Computed values

Q: What does r2SCAN with a full core hole give for an O atom (neighbours Ga at 1.84 Å (which has 4 O), In at 2.11 Å (6 O), In at 2.20 Å (5 O)) in amorphous InGaZnO4 of low density (4.75 g/cm³) (defect-free, quenched sample 7, 1 eV broadening, energy scale calibrated to ZnO's measured peak) (remark: not checked against measurements; a learned potential made the glass)?
A: The peak cross-section of the O K-edge absorption (1st of 3 peaks) is 1.22 Mb, the peak cross-section of the O K-edge absorption (2nd of 3 peaks) is 0.72 Mb and the peak cross-section of the O K-edge absorption (3rd of 3 peaks) is 0.52 Mb.